Calculations on the reaction HfCl4 → HfCl4* (between the inhibitors) at a full inhibitor layer of pinacolborane (bound by HBpin + H* → BC6H12O2* + H2; 3.3 per nm²), less one molecule per cell, on amorphous HfO$_{2}$ with 6.7 OH/nm² (at a gas pressure of 10 Pa, in a 1.19 nm² simulation cell) with transition-state theory on HSE06-D3(BJ)//r2SCAN+rVV10 (remark: not checked against measurements; from a constrained structure, not a true saddle; one patch of a glass that a learned potential made; the top may be a constrained point on the way into the layer; with estimated vibrations) yield a log10 of the first-order rate constant for reaction of the adsorbed species, in s⁻¹, at 250 °C of 12.2.